Calculated properties

At the PBEsol on r²SCAN+rVV10 geometries level, indium- and antimony-doped TiO₂ anatase (1 In and 1 Sb in place of titanium in 16 formula units) (lowest-energy configuration found, zero stress, space group P1, axes of the ideal anatase cell with a ≤ b) (remark: not checked against measurements) shows a mean Born effective charge of In along a of 3.90 e, a mean Born effective charge of In along b of 3.81 e, a mean Born effective charge of In along c of 3.76 e, a mean Born effective charge of O along a of -3.07 e, a mean Born effective charge of O along b of -3.03 e and a mean Born effective charge of O along c of -2.70 e.